We ran DD-PBE0 on HSE06 geometries on Cu on Ti's site in anatase TiO2 (space group I41/amd) (charge -1, spin 1, about D2d symmetry, nucleus: Cu with 6 O at 1.96 to 1.99 Å, part of the defect and with the most spin) (remark: transition-metal guests' couplings missed their lab check; the orbital term is left out, and may be large) and found that its axial hyperfine parameter b of copper-63 (A∥ = a$_{iso}$ + 2b) is -6.36 MHz.
When YAu (space group Cmcm, No. 63) (geometry optimized at the r²SCAN level, axis convention a < c < b) is calculated with DFT-r2SCAN, the Sharvin conductance per unit area through the (001) plane is 0.465 ×10¹⁵ S/m², the Sharvin conductance per unit area through the (100) plane is 0.470 ×10¹⁵ S/m², the Sharvin conductance per unit area through the (010) plane is 0.432 ×10¹⁵ S/m², the Sharvin conductance per unit area through the (110) plane is 0.487 ×10¹⁵ S/m², the Sharvin conductance per unit area through the (101) plane is 0.511 ×10¹⁵ S/m² and the Sharvin conductance per unit area through the (011) plane is 0.458 ×10¹⁵ S/m².
We ran DFT-r2SCAN on polar orthorhombic (Pca21) Hf0.25Zr0.75O2 with uncompensated vacancies on 3.12% of the O sites (stress-free, one quasi-random Zr24Hf8O62 cell, single domain, axis 1 the long one and 3 along the polarization as counted from fluorite) (remark: not checked against measurements) and found that its e$_{33}$ is -1.74 C/m², its e$_{31}$ is -1.69 C/m², its e$_{32}$ is -1.70 C/m², its e$_{15}$ is -0.28 C/m² and its e$_{24}$ is 0.69 C/m².
We ran r2SCAN+rVV10 on KTaO$_3$ (ilmenite type) (R$\bar{3}$, cell relaxed at zero pressure) (remark: not checked against measurements; the ilmenite-type cell's phonons weren't tested) and found that its average bond length at the K sites is 2.704 Å, its ECoN(K) is 6.2, its average bond length at the Ta sites is 1.986 Å and its ECoN(Ta) is 5.8.
We ran DFT-PBEsol on the (110) BCC Ta/(111) FCC Cu stack (stack given from the bottom upwards, 10:14 matched surface cells, coherency strain up to 1.6%, azimuthal misorientation 9° between successive crystals' close-packed rows) (remark: the same calculation in r2SCAN missed its lab check; an idealized interface) and found that its W$_{ad}$ of the Ta/Cu interface with Ta below is 3.65 J m⁻².
We ran DFT-HSE06 on Mn on S's site in free-standing monolayer 2H-WS2 (remark: a hybrid suits the metal reservoir poorly; not checked against measurements) and found that its formation energy when neutral (from α-Mn and α-S) is 2.92 eV.
We ran transition-state theory on optB88-vdW//r2SCAN+rVV10 on the reaction triazole → C2H3N3* (with its ring open; triazole = 1,2,4-triazole) on bare Mo(110) (1.12 nm² cell, gas at 10 Pa) (remark: r2SCAN+rVV10 missed its lab check on sticking probabilities) and found that its activation energy for reaction out of the adsorbed state from the Arrhenius equation at 250 °C is 0.22 eV, its common logarithm of the forward reaction rate coefficient (per second, from the adsorbed state) at 250 °C is 11.1, its log10 of the reverse rate constant in s⁻¹ at 250 °C is -8.4 and its log10 of the reaction probability at 250 °C is 0.0.
When the reaction RuCpEt(CO)2 → Ru(C5H5)Et(CO)* + CO* (RuCpEt(CO)2 = dicarbonyl(cyclopentadienyl)(ethyl)ruthenium) on bare C54-phase TiSi$_2$(001) (1.57 nm² of surface per supercell) is calculated with RPBE//r2SCAN+rVV10 (remark: r2SCAN+rVV10 missed its lab check on barriers; a higher saddle may lie on the way; other bonds change too; the slab has a lower form), the apparent activation energy relative to the separated reactants is 0.18 eV.
When Al on the Hf site neighboring a missing O atom (AlHf–VO) in baddeleyite-type hafnium(IV) oxide (charge 0, spin 1/2, on the O site with 3 Hf at a mean 2.08 Å, about C1 symmetry, nucleus: Hf with 6 O at 2.03 to 2.22 Å, with the most spin) is calculated with DFT-HSE06 (remark: hardly checked against measurements for such a metal; the orbital term is left out, and may be large; the isotropic part lacks core polarization), the hafnium-177 hyperfine interaction tensor eigenvalue closest to zero is 190 MHz, the ¹⁷⁷Hf principal hyperfine coupling constant (middle by magnitude) is 197 MHz and the largest-magnitude principal value of the ¹⁷⁷Hf hyperfine tensor is 235 MHz.
When gaseous InMe2(hfac) (name: (hexafluoroacetylacetonato)dimethylindium) is calculated with ωB97M-V without VV10//ωB97X-D3(BJ), the net dipole moment is 2.25 D.
We ran DFT (LDA) on Ge-doped wurtzite Al$_{0.75}$Sc$_{0.25}$N with Ge on 18.8% of cation sites and charge-compensating vacancies on 6.25% of cation sites (no applied stress, one SQS realization with cell contents Al$_{24}$Sc$_{12}$Ge$_9$N$_{48}$) (remark: the same calculation in HSE06 missed its lab check) and found that its calculated VBM–CBM gap (counting any defect levels) is 2.44 eV.
We ran DFT-r2SCAN on Ce-substituted Pca2₁ ZrO$_2$, 6.25% of cation sites ((001) layer strained biaxially by -3%, random alloy modelled by a single Zr$_{30}$Ce$_2$O$_{64}$ SQS, no domain walls, long axis as 1 and polarization direction as 3, fluorite taken as the nonpolar reference) (remark: not checked against measurements; functionals disagree widely) and found that its effective piezoelectric coefficient d$_{33}$,f of a clamped film along the film normal is -1.15 pm/V.
We ran optB88-vdW//rev-vdW-DF2 on MoO$_2$Cl_ads → MoOCl_ads + O_ads on silicon-terminated tetragonal MoSi$_2$(112) (remark: the same calculation in rev-vdW-DF2 missed its lab check; the surface itself rearranges; the saddle has no imaginary mode on a rigid slab) and found that its transition-state energy relative to the adsorbed reactant is 0.85 eV.
We ran ωB97M-V without VV10//ωB97X-D3(BJ) on gaseous Ru(Me-amd)2(CO) (name: carbonylbis(N,N'-dimethylacetamidinato)ruthenium) and found that its net dipole moment is 2.51 D.
When the reaction Si-H* + PH2(tBu) → Si-PH2* + isobutane (PH2(tBu) = (tert-butyl)phosphine) on H/Si(110) (1 H on each first-layer Si) (surface cell area 1.25 nm², p = 10 Pa) is calculated with transition-state theory on optB88-vdW//r2SCAN+rVV10 (remark: r2SCAN+rVV10 missed its lab check on sticking probabilities; from a constrained structure, not a true saddle; with estimated vibrations), the common logarithm of the net per-site reaction rate in s⁻¹ at 150 °C, competition from other reactions ignored is -35.6, the common logarithm of the net per-site reaction rate in s⁻¹ at 250 °C, competition from other reactions ignored is -28.8, the common logarithm of the net per-site reaction rate in s⁻¹ at 350 °C, competition from other reactions ignored is -24.2 and the common logarithm of the net per-site reaction rate in s⁻¹ at 450 °C, competition from other reactions ignored is -20.8.
We ran r2SCAN+rVV10 on a full inhibitor layer of CF3C2H4SH (bound by CF3C2H4SH + OH* → C3H4SF3* + H2O) on non-crystalline Al$_2$O$_3$ with 7.2 surface OH groups per square nanometer (2.7 molecules per nm² in a 1.11 nm² surface cell) (remark: one patch of a glass that a learned potential made; the full layer is unfavourable at 200 °C and 100 Pa; the slab has a lower form) and found that its mean d(S-Al) of the bonds to the surface is 2.30 Å, its mean d(F-Al) of the bonds to the surface is 2.31 Å, its mean Bader charge of the largest adsorbed fragment of a molecule is -0.77 e and its dipole moment change per cell with respect to the uninhibited surface (positive end outward = positive) is -0.63 e Å.